DFT results

* adsorbed HCHO on Mo(321): detailed balance with unit sticking on r2SCAN+rVV10//rev-vdW-DF2 (remark: the same calculation in rev-vdW-DF2 missed its lab check on binding energies) base-10 logarithm of the desorption rate constant in s⁻¹ at 200 °C -12.5, base-10 logarithm of the desorption rate constant in s⁻¹ at 300 °C -7.4, base-10 logarithm of the desorption rate constant in s⁻¹ at 400 °C -3.8